First-principles data

compound	symmetry	system	method	net spin magnetisation per cell [Bohr magnetons]	max. atomic spin moment m_s [Bohr magnetons]
Mg2CdZnO4	I-42m	Ag substituting for Cd, 1 in 8	GAM	1	0.205